First-principles data

According to PBEsol, an As substitutional on O (AsO) in bixbyite indium(III) oxide in Ia-3 (q = +1, As displaced from the lattice site after relaxation) has an interatomic distance from As to its 3rd nearest In among the neighbours of As and of its original site of 2.59 Å, an As–In bond-stretching force constant (3rd closest In atom among the neighbours of As and of its original site) of 6.7 eV/Å², an interatomic distance between As and the 4th nearest of the indium atoms neighboring it or its starting position of 3.23 Å and an As–In bond-stretching force constant (4th closest In atom among the neighbours of As and of its original site) of 0.6 eV/Å².